Q: What does r²SCAN+rVV10 give for rock-salt lanthanum monoselenide?
A: The shear modulus G is 34 GPa and the Young's modulus is 89 GPa.

Q: What does DFT (r2SCAN) give for AgZn$_2$GaS$_4$ (silver zinc gallium sulfide) in I$\bar{4}$, No. 82?
A: The shear modulus G is 28 GPa and the Young's modulus is 75 GPa.